Simulation summary

formula	space group	system	method	result
ordered CuBr₁.₅Cl₀.₅	Pm	-	rVV10	magnetization M 0.12 μ_B/atom
Al₂InNAs₂	Cm	12 GPa	DFT-PBEsol	near-Fermi-level density of states (DOS, window half-width ≈ 0.2 eV) 0.110 states/eV per atom